DFT results

We ran DFT-r2SCAN on the neutral O vacancy in zircon-type tantalum orthoborate (oxygen chemical potential at its upper limit) and found that its E_form is 6.06 eV.